Simulation summary

compound; system; functional; remark; ΔE of reaction, isolated reactants to isolated products [eV]
threefold-coordinated Si atom with one dangling bond and three C neighbours, near the interface between SiO2 and 4H-SiC(11-20); 0.8 Å into the 4H-SiC from interface 2, total charge 0, reaction: Si• + H2 → Si-H + H; LC-ωPBE; "one path at one site in one model; the same calculation in HSE06 missed its lab check"; 0.75
a Si dangling bond (backed by two Si and one O) near the interface of SiO2 on Si(001) (model 3); 0.7 Å into the Si from interface 2, total charge 0, reaction: Si• + H2 → Si-H + H; DFT-r2SCAN; "one path at one site in one model; the same calculation in HSE06 missed its lab check"; 1.30